Calculated properties

At the PBE0-D3(BJ) on r2SCAN+rVV10 geometries level, one HF molecule in a-SiOₓ (x = 1.5, Si$_{44}$O$_{66}$ model) (at one cell's bottleneck, in a ring of 8 Si and 7 O atoms, centred 1.81 Å from the nearest atom of the undisturbed glass, closest contact H to O 1.68 Å) (remark: not checked against measurements; the glass is a bond-switching model) shows an E$_a$ for permeation (highest transition state on the easiest route through the glass vs. the free gas) of 0.61 eV and a diffusion barrier (highest point on the lowest-barrier path through the glass, relative to the lowest-energy site) of 1.11 eV.
According to r2SCAN+rVV10, one He atom in amorphous TiSi2O6 (at one cell's bottleneck, in a ring of 2 Ti, 4 Si and 6 O atoms, centred 2 Å from the nearest atom of the undisturbed glass, closest contact He to O 2.32 Å) (remark: not checked against measurements; a learned potential made the glass) has an E$_a$ for permeation (highest transition state on the easiest route through the glass vs. the free gas) of 0.26 eV and a ZPE correction to the permeation barrier of 0.04 eV.
At the r2SCAN+rVV10 level, one H2 molecule in Zr$_2$Al$_2$O$_7$ in non-crystalline form (at one cell's bottleneck, in a ring of 2 Al, 3 Zr and 5 O atoms, centred 1.23 Å from the nearest atom of the undisturbed glass, closest contact H to O 1.71 Å) (remark: not checked against measurements; a learned potential made the glass; bonds of the glass change; for the intact gas, which may also react with the glass; one of the path's saddles is unconfirmed, so the barrier may be too low; a lower path may be missing) shows an E$_a$ for permeation (highest transition state on the easiest route through the glass vs. the free gas) of 2.25 eV, a diffusion barrier (highest point on the lowest-barrier path through the glass, relative to the lowest-energy site) of 1.89 eV and a ZPE correction to the permeation barrier of 0.18 eV.
At the PBE0-D3(BJ) on r2SCAN+rVV10 geometries level, one H2 molecule in MgAl$_2$O$_4$ in non-crystalline form (at one cell's bottleneck, in a ring of 3 Al, 1 Mg and 4 O atoms, centred 1.68 Å from the nearest atom of the undisturbed glass, closest contact H to Al 1.89 Å) (remark: not checked against measurements; a learned potential made the glass) shows an E$_a$ for permeation (highest transition state on the easiest route through the glass vs. the free gas) of 1.82 eV and a diffusion barrier (highest point on the lowest-barrier path through the glass, relative to the lowest-energy site) of 1.60 eV.
According to PBE0-D3(BJ) on r2SCAN+rVV10 geometries, one N2 molecule in amorphous GeSe (at one cell's bottleneck, in a ring of 10 Ge and 6 Se atoms, centred 2.32 Å from the nearest atom of the undisturbed glass, closest contact N to Se 2.79 Å) (remark: not checked against measurements; a learned potential made the glass) has an E$_a$ for permeation (highest transition state on the easiest route through the glass vs. the free gas) of 0.93 eV and a diffusion barrier (highest point on the lowest-barrier path through the glass, relative to the lowest-energy site) of 1.21 eV.
According to r2SCAN on r2SCAN+rVV10 geometries, one Xe atom in H$_{12}$Si$_{108}$ model of a-Si:H with 10% H (at one supercell's bottleneck, with a closest Xe–Si contact of 2.67 Å and its centre 1.38 Å from the nearest atom of the empty host) (remark: not checked against measurements; a learned potential made the glass; bonds of the glass change; what the saddle joins is unconfirmed; the barrier is only a lower bound for its path; another electronic state may be lower; a lower path may be missing) has an E$_a$ for permeation (highest transition state on the easiest route through the glass vs. the free gas) of 6.70 eV and a diffusion barrier (highest point on the lowest-barrier path through the glass, relative to the lowest-energy site) of 5.89 eV.
At the r2SCAN+rVV10 level, one NH3 molecule in amorphous hydrogenated silicon-rich nitride (SiN:H) with 13 atomic percent hydrogen (simulation cell Si$_{52}$N$_{56}$H$_{16}$) (at one cell's bottleneck, in a ring of 8 Si and 7 N atoms, centred 1.47 Å from the nearest atom of the undisturbed glass, closest contact H to H 1.57 Å) (remark: not checked against measurements; the glass is a bond-switching model; for the intact gas, which may also react with the glass; one of the path's saddles is unconfirmed, so the barrier may be too low; a lower path may be missing) shows an E$_a$ for permeation (highest transition state on the easiest route through the glass vs. the free gas) of 3.18 eV, a diffusion barrier (highest point on the lowest-barrier path through the glass, relative to the lowest-energy site) of 3.80 eV and a ZPE correction to the permeation barrier of 0.15 eV.
According to PBE0-D3(BJ) on r2SCAN+rVV10 geometries, one CO2 molecule in B-doped silica glass with B/Si = 4/15 (simulated as Si$_{30}$B$_8$O$_{72}$) (at one cell's bottleneck, in a ring of 8 Si, 2 B and 10 O atoms, centred 1.78 Å from the nearest atom of the undisturbed glass, closest contact C to O 2.39 Å) (remark: not checked against measurements; the glass is a bond-switching model) has an E$_a$ for permeation (highest transition state on the easiest route through the glass vs. the free gas) of 1.06 eV.
According to r2SCAN on r2SCAN+rVV10 geometries, one HF molecule in amorphous GeSe2 (remark: not checked against measurements; a learned potential made the glass; in some cells a lower path may be missing, or what the saddle joins is unconfirmed, or the top is approximate, as no saddle converged) has a 5-cell median of the bottleneck energy on the easiest permeation path through the glass, relative to the permeant in vacuum of 0.10 eV and a median diffusion activation energy E$_D$ (5 cells, maximum along the most favourable pathway through the glass, measured from the most stable site) of 0.44 eV.